First-principles data

Task: estimate the r2SCAN+D3(BJ) result for Sn$_{2}$PtS$_{4}$Se$_{2}$ [C2/m] (-0.5% equibiaxial strain in (100)).
Answer: strain energy per atom 0.253 meV atom⁻¹ and mean in-plane stress σ$_{∥}$ (positive = tensile) -0.359 GPa

Task: estimate the HSE06+D3(BJ) result for SnReS$_{3}$Se [P3m1].
Answer: average volume per atom 20 Å^3/atom

Q: What does HSE06+BSE give for cubic trisilicon tetranitride?
A: The real part of the complex refractive index at 589 nm with excitonic effects is 2.265.
In the lab, Si3N4 (amorphous) shows a refractive index of 2 (transparent range).

Q: What does r2SCAN+D4 give for Ba2Ag2Cd2S5 [C2/m]?
A: The hole effective mass m$_{h}$* harmonically averaged over directions is 0.527 mₑ.

Task: estimate the PBEsol+DMFT result for RhRu [Pm$\bar{3}$m].
Answer: computed E$_{gap}$ 0.0 eV

Q: What does DFT (PBEsol) give for RuGa2 [Fddd] (remark: doubtful: the gap is so narrow that the bands may be crossed or inverted)?
A: The computed E$_{gap}$ is 0.1 eV.
As measured, RuGa2 (Fddd) has an optical gap of 0.85 eV (298 K).

Task: estimate the DFT (PBEsol) result for CaIrGaAl [R3m].
Answer: B$_{0}$ 75 GPa

Task: estimate the r2SCAN+rVV10 result for Cr$_{2}$Co [Fd$\bar{3}$m] (biaxially strained by -1.5% in the (111) plane, cell otherwise fixed).
Answer: strain energy per atom 9.591 meV atom⁻¹ and mean in-plane stress σ$_{∥}$ (positive = tensile) -9.505 GPa

Task: estimate the DFT (r2SCAN) result for InGaAlBAs$_{4}$ [I$\bar{4}$].
Answer: lowest Γ-point phonon frequency excluding acoustic modes (imaginary reported as negative) 90.81 1/cm, average high-frequency dielectric constant 11.07 and n$_{avg}$ (long-wavelength limit, mean over directions) 3.328

Task: estimate the rVV10 result for ZrPtS$_{3}$Te [P3m1] (-0.5% equibiaxial strain in (0001)).
Answer: strain energy per atom 0.537 meV atom⁻¹ and mean in-plane stress σ$_{∥}$ (positive = tensile) -0.696 GPa

Task: estimate the DFT (LDA) result for Lu$_{2}$ZrN$_{2}$ [R$\bar{3}$m] (remark: doubtful: it includes the strain energy of another functional's geometry).
Answer: enthalpy of formation -1.7 eV per atom

Q: What does DFT (r2SCAN) give for La$_{3}$Mg$_{2}$Ga [P$\bar{3}$m1]?
A: The lowest Γ-point phonon frequency excluding acoustic modes (imaginary reported as negative) is 49.61 1/cm.